1. BST50 in I4mm, As dopant on an O site (5-fold site), 4.17% As: DFT (LDA) total spin magnetic moment of the cell 1 Bohr magnetons, maximum site-projected spin moment 0.599 Bohr magnetons